Simulation summary

With r2SCAN+rVV10, we obtain for TiI₄ on an initially clean (110) surface of RuAl (adsorbed without dissociation, 1.00/nm²) (remark: partly dissociated, with a bond stretched by over 18%; at best metastable, as a reacted form is lower in r2SCAN+rVV10) an E_def(surface) of 1.19 eV, a molecular deformation energy on adsorption of 3.58 eV, an interaction energy between the distorted adsorbate and distorted surface of -9.89 eV, a nonlocal correlation contribution to the adsorption energy (dispersion) of -1.05 eV, a change in zero-point vibrational energy on adsorption of 0.01 eV and a highest harmonic vibrational frequency of the adsorbate of 232 cm⁻¹.
Calculations on the intermediate in the aqueous cleavage of the Si-N bond of Si(OH)3-NHCH3 (a cluster model of SiCN) by HF with H3O⁺ (3 further explicit waters, etchant at 1 mol/L, its parts already together, associative path; at this point: adduct) with ωB97M-V/SMD//B3LYP-D4 yield a Wiberg bond index of the Si–N bond to the leaving group of 0.42, an IAO charge on the central Si atom of 1.91 e, a q_IAO(leaving N) of -0.62 e and a Wiberg index of the Si–F bond just formed of 0.52.
Calculations on a rhenium-on-zirconium substitution in monoclinic zirconium(IV) oxide with HSE06 (remark: spin-orbit coupling matters here, and is left out; less sure for a partly filled d or f shell; the host's gap may be too narrow) yield a (0/1−) charge transition level above the VBM of 4.65 eV and a (0/1−) charge transition level below the CBM of 0.62 eV.
Calculations on an O atom (bonded to 2 In, 1 Ga and 1 Zn at 1.86 to 2.40 Å) in amorphous form of InGaZnO₄ (melt-quench model no. 5, without defects) with r2SCAN with semicore states (remark: such values missed their lab check; a learned potential made the glass; the sign means little, as η is near 1) yield a ¹⁷O quadrupolar coupling constant C_Q of -1.87 MHz.
Calculations on the reaction MoO2F2(g) + 2 H2(g) + 2/3 NH3(g) → Mo(s) + 1/3 N2(g) + 2 H2O(g) + 2 HF(g) with ωB97M-V with measured sublimation enthalpies (remark: this method missed its lab check) yield a Δ_rH(298 K) of -0.79 eV.
Calculations on nitrogen substituting for silicon with added hydrogen close to the interface between Al₂O₃ and Si(001) (3.5 Å deep in Si, interface 1, top Al₂O₃/Si(001) interface) with TASK (remark: one site in one model; one charge is only metastable; the passivant doesn't stay bonded at the defect; the same calculation in HSE06 missed its lab check) yield a defect level (+1/0) above E_V of silicon of -0.73 eV, a defect level (0/-1) above E_V of silicon of 1.42 eV and a defect level (0/-2) above E_V of silicon of 1.22 eV.
With r2SCAN, we obtain for O interstitial in amorphous In₂O₃ (where, in charge state 0, a peroxide bond joins an O with 2.13 and 2.21 Å bonds to In and an O with 2.18 and 2.28 Å bonds to In, E_F at the conduction band bottom, referenced to half the energy of O₂) (remark: a learned potential made the glass; not checked against measurements, and a related check on crystals missed; one site in one model) an E^f (q = 0) of 0.51 eV and an E^f (q = -2) of 0.11 eV.
Calculations on an In atom (bonded to 6 O at 2.08 to 2.46 Å) in In-Ga-Zn oxide (amorphous, 10:1:1 metal atomic ratio) (melt-quench model no. 3, without defects) with LAK on r2SCAN geometries (remark: such values missed their lab check, which had only other elements; a learned potential made the glass) yield a ¹¹⁵In quadrupolar coupling constant C_Q of -288 MHz.